DFT results

HSE06 predicts that a V_O–2F complex near the o-HfO2(100)/a-SiO2 interface (located 0.3 Å inside the orthorhombic HfO2 layer from interface 1) (remark: one site in one model; involves a charge at which the stack's own anions bond to each other; this method missed its lab check) has a Fermi energy, from the orthorhombic HfO2 VBM, at which charge states +2 and 0 are equally stable of 1.46 eV. r2SCAN predicts that an O-vacancy defect near the HfO2(100) (orthorhombic)/Al2O3 (amorphous) interface (5.8 Å into orthorhombic HfO2 from interface 2, site bonded to 3 Hf) (remark: one site in one model; the same calculation in HSE06 missed its lab check) has a Fermi energy, from the orthorhombic HfO2 VBM, at which charge states +2 and +1 are equally stable of 2.88 eV, a Fermi energy, from the orthorhombic HfO2 VBM, at which charge states +1 and 0 are equally stable of 3.39 eV and a Fermi energy, from the orthorhombic HfO2 VBM, at which charge states 0 and -2 are equally stable of 4.56 eV.